Computed values

Formula & Space group & Functional & Remark & Energy of mixing from MgO2 and CaO2 in the Pa-3 structure [meV/atom] \\
\hline
MgCaO$_{4}$ & P2$_{1}$/c & r2SCAN+rVV10 & doubtful: it includes the strain energy of another functional's geometry & 21.11 \\